Simulation summary

CrIr5 (space group Cmmm, orthorhombic); r²SCAN+rVV10; electronic DOS in a window of about ±0.2 eV centered on the Fermi energy: 0.715 states/eV per atom; degree of spin polarisation around E_F: 23.09 %; largest atomic spin magnetic moment: 2.279 μ_B
Ca2TlInBr5Cl (space group P1); optB88-vdW (remark: doubtful: it includes the strain energy of another functional's geometry); E_f: -1.9 eV atom⁻¹